Calculated properties

MACE-MPA-0 (machine-learned potential) predicts that Lu2ScAlO6 [R-3] (R-3 order with 64% unlike pairs) has an energy difference ΔE with respect to the R-3 arrangement having 73% dissimilar-atom pairs of 30.29 meV atom⁻¹.